## A-type lanthanum(III) oxide, La-site vacancy (V_La), charge -2, spin 1/2, about Cs symmetry, nucleus: La with 7 O at 2.31 to 2.79 Å, 2.73 Å from the atom with the most spin, mean of 2 alike
r2SCAN on HSE06 geometries results
remark: this charge is never the stable one; the state is in doubt; the isotropic part lacks core polarization
A_iso(¹³⁹La): -5.47 MHz
anisotropic ¹³⁹La hyperfine coupling constant b (A∥ = a + 2b): 6.22 MHz